DFT results

Calculations on Sn$_{2}$HfS$_{5}$Se in Cm, no. 8 with HSE06+D3 yield an electron effective mass m* of 0.76 mₑ. Calculations on a S dopant on a Te site in AlZnCu$_{2}$Te$_{4}$ in I$\bar{4}$2m, no. 121 (1 out of 16) with PBEsol yield an energy of substitution of -0.66 eV.